We ran DFT-r2SCAN on the crystalline Nb3TiN4/a-Al2O3 interface, with 2 O/nm² at the interface (remark: a learned potential made the glass) and found that its electrode work function (WF) after interface cleavage is 4.966 eV and its unrelaxed work of adhesion is 3.213 J m-2.